Simulation summary

Calculations on an In atom (with a share of the trapped electrons; neighbours O at 2.19 and 2.44 Å; nearest metal Zn at 3.35 Å; 2.91 Å from the defect) at an O vacancy holding one H (charge -1; as H on metal; the missing O was bonded to 3 In; nearest metals In at 2.0 Å, In at 2.6 Å, In at 2.9 Å, Zn at 3.1 Å and In at 3.6 Å) in amorphous InGaZnO4 with a low mass density of 4.75 g cm⁻³ with HSE06 ΔSCF on r²SCAN geometries (remark: not checked against measurements; a learned potential made the glass; metals trap two of the electrons, and in HSE06 such forms are almost never as stable as charge +1; without the cell's charged background, about 0.2 eV higher per unit of positive charge) yield an indium 3d core-level binding energy minus its mean value in the film without defects of 0.11 eV.